compound & system & theory & remark & result \\
\hline
4H-SiC(0001) with a monolayer of H (one on each outermost Si atom) & etch step (*C)2Si(OH)2 + H2O(g) → (*C)Si(OH)3 + *CH (H2O breaking the Si-C back bond; once the site has reacted with 1 H2O), 0.98 nm² cell & r2SCAN+rVV10 & not checked against measurements; on the hexagonally stacked one of this polytype's two terraces & reactant adsorption energy (negative if bound) -0.42 eV; product energy relative to the separated reactants -0.58 eV \\
amorphous Si$_{3}$N$_{4}$ surface terminated with 4.3 NH$_{2}$ and 4.3 NH per nm² & etch step (*N)SiF3 + H2O(g) → *NH + SiF3(OH)(g) (H2O breaking the last Si-N back bond; once the site has reacted with 2 HF), at the Si that starts bonded to F at 1.58, F at 1.58, F at 1.58 and N at 1.67 Å, whose 1.67 Å bond breaks, 1.16 nm² cell & HSE06-D3(BJ)//r2SCAN+rVV10 & not checked against measurements; one patch of a glass that a learned potential made; one site of one small amorphous model; the surface is metastable, as it has a lower form & reactant adsorption energy (negative if bound) -0.40 eV \\
underdense amorphous InGaZnO$_{4}$ of density 5.53 g/cm³ & O atom (bonded to 3 In; 2.63 Å from the defect) at an O vacancy with one H 2.7 Å away (charge -1; as H on metal; the missing O was bonded to 2 In and 1 Zn; the metals nearest to the vacant site are Zn at 1.7 Å, In at 1.7 Å, In at 2.3 Å, Zn at 3.2 Å and In at 3.3 Å) & r2SCAN & such values missed their lab check; a learned potential made the glass; metals trap two of the electrons, and in HSE06 such forms are almost never as stable as charge +1; the sign means little, as η is near 1 & C_Q(¹⁷O) 3.41 MHz; quadrupole asymmetry parameter η 0.92 \\
GaSb (F-43m) with Si replacing 1.56% of the Sb atoms (2.7×10²⁰ cm⁻³) & periodic array of neutral dopants, at the undoped r2SCAN+rVV10 lattice, no spin-orbit coupling & TASK on r2SCAN geometries & not checked against measurements & Fermi energy below the valence band edge for jellium doping of the pure host to the same hole density 0.175 eV \\